| compound | symmetry | theory | volume [Å³/atom] |
|---|---|---|---|
| Y₂Ba₃O₆ | I4/mmm | MACE-MPA-0 (machine-learned potential) | 19.4 |